DFT results

| Crystal | Functional | Remark | Point-defect segregation energy from bulk IrAl (negative if exothermic) [eV] |
|---|---|---|---|
| transport of a substitutional Zn atom with an accompanying vacancy on the Al sublattice along the Σ3 (111)[11̄0] symmetric tilt grain boundary of CsCl-prototype IrAl | RPBE | not checked against measurements | 1.72 |